Computed values

Q: What does r2SCAN meta-GGA give for NiAl2O4 (No. 74)?
A: The distance of the first peak above the first inflection is 0.4 eV.